Calculated properties

| compound | space group | system | theory | result |
|---|---|---|---|---|
| RhSnSbO$_{6}$ | P4$_{2}$nm | temperature: 300 | r2SCAN | largest eigenvalue of κ$_{lat}$ (r2SCAN, phonon BTE, T = 300 K) 43.56 W/(m·K); directionally averaged lattice thermal conductivity κ$_{l}$ at 300 K for a monoisotopic composition (Peierls–Boltzmann equation, r2SCAN) 35.59 W/(m·K); four-phonon contribution to the total scattering rate of heat-carrying phonons at 300 K (BTE, r2SCAN) 5.7 %; κ-weighted median phonon MFP (r2SCAN, BTE, 300 K) 98.0 nm; aa component of the lattice thermal conductivity tensor at 300 K (BTE with r2SCAN force constants) 29.90 W/(m·K); κ$_{L}$ along b at 300 K (r2SCAN, phonon BTE) 29.90 W/(m·K) |
| CsKCdSiTe$_{4}$ | C2/c | temperature: 300 | r2SCAN | largest eigenvalue of κ$_{lat}$ (r2SCAN, phonon BTE, T = 300 K) 0.29 W/(m·K); directionally averaged lattice thermal conductivity κ$_{l}$ at 300 K for a monoisotopic composition (Peierls–Boltzmann equation, r2SCAN) 0.25 W/(m·K); four-phonon contribution to the total scattering rate of heat-carrying phonons at 300 K (BTE, r2SCAN) 16.8 %; κ-weighted median phonon MFP (r2SCAN, BTE, 300 K) 18.8 nm; aa component of the lattice thermal conductivity tensor at 300 K (BTE with r2SCAN force constants) 0.29 W/(m·K); κ$_{L}$ along b at 300 K (r2SCAN, phonon BTE) 0.24 W/(m·K) |
| FeSi-type ruthenium monosilicide | - | - | r2SCAN | largest eigenvalue of κ$_{lat}$ (r2SCAN, phonon BTE, T = 300 K) 16.02 W/(m·K) |
| Ba$_{8}$AgP$_{5}$ | P2$_{1}$/m | - | r2SCAN+rVV10 | largest eigenvalue of κ$_{lat}$ (r2SCAN, phonon BTE, T = 300 K) 0.95 W/(m·K) |